Q: What does HISS give for stannite Cu2HgSnSe4 [I-42m, #121]?
A: The calculated Eg^dir is 0.802 eV.
Measurements on Cu2HgSnSe4 (I-42m) find a band gap of 0.17 eV (tetragonal).

Task: estimate the HSE06 result for scheelite-type YVO4.
Answer: calculated Eg^dir 4.398 eV
Measurements on YVO4 (I41/amd) find a band gap of 3.7 eV (host lattice of activated phosphor).